PET-OMat-S (machine-learned potential) run on In6P4AsSb [P3m1], P = 6 GPa finished: atomic volume = 25.9 Å³/atom